Calculated properties

compound	space group	case	method	remark	result
Al10MgO16	R3m	neutral antisite Mg on the Al sublattice (site 3 of 6), 27 atoms/cell	OFR2	-	net spin moment of the cell 0.999 μB; largest spin moment on one atom 0.114 μB
ordered Ta2CSe1.5S0.5	Pm	-	DFT-LDA	doubtful: it includes the strain energy of another functional's geometry	energy of mixing from Ta2CS2 and Ta2CSe2 in the R-3m structure -0.627 meV/atom
GaSBr	Pmn21	-	DFT-LDA	-	mean electron mass 0.29 electron masses
TlBr	Cmcm	neutral Br vacancy, Br-rich limit, 24-atom supercell	vdW-DF-cx	-	defect formation energy 3.41 eV
La2Ru5Si4	Fmmm	-	optB88-vdW	-	density of states within about 0.4 eV of the Fermi level 0.366 states/eV per atom
MoW4Nb3	P4/mmm	neutral Nb vacancy (site 2 of 2), 32-atom cell, chemical potentials of the pure elements	HSE06 hybrid DFT	doubtful: it includes the strain energy of another functional's geometry	defect formation energy 5.65 eV
Al2NP	P3m1	neutral N vacancy (site 1 of 2), 32-atom cell, from the pure elements	DFT (PBEsol)	-	defect formation energy 4.37 eV
AuRh4Ti3	R-3m	neutral Rh vacancy (14-fold site), 32 atoms/cell	HSE12s	-	density of states within about 0.4 eV of the Fermi level 0.424 states/eV per atom
BaRuV2O8	P-3m1	-	DFT (PBEsol)	-	lowest optical phonon at the zone centre (negative if imaginary) 36.23 cm⁻¹
TaSn3S2Se6	P3m1	neutral S vacancy (next to 3 Ta), 36-atom cell, from the pure elements	optB86b-vdW	doubtful: it includes the strain energy of another functional's geometry	defect formation energy 2.87 eV
Co2FeMn	I-4m2	Co-site Ni (site 2 of 2), 25% Ni doping	HSE06 hybrid DFT	doubtful: the cell isn't fully relaxed	density of states within about 0.4 eV of the Fermi level 0.369 states/eV per atom; spin polarisation near the Fermi level -36.50 %; net spin moment of the cell 21.51 μB; largest spin moment on one atom 4.112 μB
Sn4CoMn	C2/m	Co-site Rh, on 1 of 4 sublattice sites	r2SCAN meta-GGA	doubtful	lattice constant a 9.199 Å; lattice constant b 11.58 Å; lattice constant c 6.514 Å; mean distance from the doped site to its 10 nearest neighbours 2.837 Å; change in volume per atom 1.230 %
rhombohedral Bi2Se3	R-3m	Hf substituting for Bi, 1 in 14	SCAN+rVV10	doubtful: it includes the strain energy of another functional's geometry	substitution energy -2.41 eV
Zr3Y5N8	R-3m	-	v2-sregTM	-	density of states within about 0.4 eV of the Fermi level 0.212 states/eV per atom
Ni5Ir4(100)	I4/mmm	7.8 Å thick film	DFT-LDA	-	net moment 0.27 μB per atom
TbLiSe2(11-20)	R-3m	6.0 Å thick film	r2SCAN meta-GGA	-	largest spin moment on one atom 5.942 μB
ordered LaAl0.75Ga0.25O3	P-1	-	MACE-MPA-0 (machine-learned potential)	doubtful: the cell and its end members may not have kept one structure	energy of mixing from LaGaO3 and LaAlO3 in the Pnma structure 5.473 meV/atom
KN3	R-3m	-	optB88-vdW	-	theoretical smallest direct gap 4.267 eV
NiPt2Fe	P4/mmm	Ni-site Mn, on 1 of 8 sublattice sites	DFT (PBEsol)	-	lattice constant a 3.816 Å; lattice constant c 3.642 Å; mean distance from the doped site to its 12 nearest neighbours 2.675 Å; change in volume per atom 0.493 %
Zn2NiCuSi	P2/m	-	r2SCAN meta-GGA	-	energy of formation -0.19 eV per atom
Mo5WTa	I4mm	-	r2SCAN+SOC	-	density of states within about 0.4 eV of the Fermi level 0.447 states/eV per atom
La2Au6Al	P-3m1	(11-20) surface, 12.5 Å film	DFT (PBEsol)	-	work function 4.35 eV
Ta2Be17	R-3m	neutral B at an interstitial site, 38 atoms/cell	r2SCAN meta-GGA	-	largest shift of a host atom 0.321 Å
AlZnIr2	-	thin (110)-oriented layer, ~13 Å thick, outermost Ir replaced by Cu	HSE06 hybrid DFT	-	work function 4.68 eV
Ba2CuN2	I4/mmm	-	HISS	-	density of states within about 0.4 eV of the Fermi level 0.506 states/eV per atom
AlAg(100)	P4/nmm	4.3 Å thick film	r2SCAN meta-GGA	-	work function 4.28 eV
WTiMo2Te8	P1	-	r2SCAN meta-GGA	-	density of states within about 0.4 eV of the Fermi level 0.446 states/eV per atom
RuNbTa2(110)	Fm-3m	13.5 Å thick film	HSE06 hybrid DFT	-	theoretical band gap 0.00 eV
AuKSe(010)	Cmcm	16.3 Å thick film	optB86b-vdW	-	electron affinity 2.64 eV
CeH2P2O6	P-3m1	atomically thin sheet, 2 monolayers	rVV10	-	cleavage energy 0.30 J/m²
MoW2Ta2(10-11)	R-3m	11.3 Å thick film	DFT (PBEsol)	-	work function 3.96 eV
Ga4BaO7	P63/m	-	HISS	-	theoretical band gap 6.06 eV